{"compound": "amorphous InGaZnO4 (cooled at 3 K/ps)", "system": "O atom (bonded to 2 In, 1 Ga and 1 Zn; 3.21 Å from the defect) at an O vacancy holding two H (charge +2; as one H on metal and a hydroxyl; the missing O was bonded to 1 In, 1 Ga and 1 Zn; nearest metals In at 2.0 Å, Ga at 2.0 Å, Zn at 2.5 Å, Zn at 2.9 Å and Ga at 2.9 Å)", "method": "r2SCAN meta-GGA", "remark": "such values missed their lab check; a learned potential made the glass", "electric quadrupole coupling constant C_Q of the O-17 nucleus [MHz]": -2.69, "electric field gradient asymmetry parameter": 0.59}